Calculated properties

We ran r²SCAN with HSE06 band edges on Mo(i) in anatase (titanium dioxide) (under the most favourable growth conditions for the dopant, Δμ_Mo = 0 eV relative to the elemental phase) (remark: a lower state may be missing; an unsure finite-size correction; not checked against measurements) and found that its formation energy with Fermi level at valence band top (charge +6) is -14.84 eV, its formation energy with Fermi level at valence band top (charge +5) is -12.89 eV, its formation energy with Fermi level at valence band top (charge +4) is -10.46 eV and its formation energy with Fermi level in mid gap is -3.94 eV.